Computed values

We ran DFT (LDA) on K2WCl6 (Fm-3m) and found that its density of electronic states g(E) within roughly 0.2 eV on either side of the Fermi level is 0.912 states/eV per atom.

When Ni2Cu5 (C2/m) is calculated with DFT-PBE, the density of electronic states g(E) within roughly 0.2 eV on either side of the Fermi level is 0.589 states/eV per atom.